Computed values

ωB97X-D3(BJ) gives gaseous TiOCl (name: chlorooxotitanium) a zero-point energy of 0.099 eV. transition-state theory on r2SCAN+rVV10 predicts that the reaction Si-OH + H2O → Si-OH + H2O of one molecule with one Si-OH bond in amorphous SiO2 with one OH group to six Si (modelled as Si36O75H6) (at one 1.62 Å bond picked for a low transition state, with the attacked Si bonded to 4 O, and the leaving O to 1 H and 1 Si at an angle of 114° to the bond) (remark: not checked against measurements; the glass is a bond-switching model; the highest of 2 saddles; no tunnelling or back reaction) has a log₁₀(k0/s⁻¹) at 25 °C, with the zero-point term absorbed into the prefactor k0 of 13.7, a log10 of the first-order rate constant in s⁻¹ at 400 °C for a molecule adjacent to the bond of 1.7, a common logarithm of the rate per bond in s⁻¹ at sorption equilibrium with 1 bar of gas at 400 °C of -0.1, a log₁₀(k0/s⁻¹) at 400 °C, with the zero-point term absorbed into the prefactor k0 of 12.7, a log10 of the first-order rate constant in s⁻¹ at 900 °C for a molecule adjacent to the bond of 6.1 and a common logarithm of the rate per bond in s⁻¹ at sorption equilibrium with 1 bar of gas at 900 °C of 2.0.